Computed values

Formula; Symmetry; Case; Functional; Result
rhodium aluminide; Pm-3m, No. 221; lanthanum diffusion via vacancies, Rh-site substitutional–vacancy pair, vacancy also on the Rh site; DFT (r2SCAN); "Bader charge of La in the lowest-energy configuration 0.82 e; m_La, lowest-energy state 0 μB; relaxation volume in the lowest-energy state 17.8 Å³; shortest La–Al interatomic distance in the most stable configuration 2.77 angstrom; shortest La–Rh interatomic distance in the most stable configuration 2.81 angstrom"
HfB2; P6/mmm; La migration by the vacancy mechanism, on Hf's site, paired with a vacancy of Hf; DFT (r2SCAN); "Bader charge on La at the saddle point 1.23 e; magnetic moment of La at the transition state 0 μB; transition-state relaxation volume 16.4 Å³; minimum La-B distance at the transition state 2.58 angstrom; minimum La-Hf distance at the transition state 3.10 angstrom"
NbAl3; I4/mmm; La on Nb's site; DFT (r2SCAN); "QTAIM atomic charge q(La) 0.28 e; La site moment, m(La) 0 μB; Ω_rel 21.4 Å³; nearest La–Al separation 2.81 angstrom"
IrAl; Pm-3m, No. 221; lanthanum diffusion via vacancies, Al-site substitutional–vacancy pair, vacancy also on the Al site; DFT (r2SCAN); "Bader charge of La in the lowest-energy configuration 1.25 e; m_La, lowest-energy state 0 μB; relaxation volume in the lowest-energy state 13.3 Å³; shortest La–Ir interatomic distance in the most stable configuration 2.69 angstrom; shortest La–Al interatomic distance in the most stable configuration 3.07 angstrom"
titanium monosilicide; Pnma, No. 62; silicon-site lanthanum; DFT (r2SCAN); "QTAIM atomic charge q(La) 0.32 e; La site moment, m(La) 0 μB; Ω_rel 17.7 Å³; nearest La–Ti separation 2.44 angstrom; nearest La–Si separation 2.87 angstrom"
ScAl; Pm-3m; La migration by the vacancy mechanism, on Sc's site, paired with a vacancy of Sc; DFT (r2SCAN); "Bader charge on La at the saddle point 0.76 e; magnetic moment of La at the transition state 0 μB; transition-state relaxation volume 16.1 Å³; minimum La-Al distance at the transition state 3.01 angstrom; minimum La-Sc distance at the transition state 3.24 angstrom"